DFT results

According to r2SCAN, LaTa2Fe9 (R-3m) has a bulk modulus B of 148 GPa. According to r2SCAN, Ge1 O2 S1 Sr1 (Cmcm) has a bulk modulus B of 64 GPa.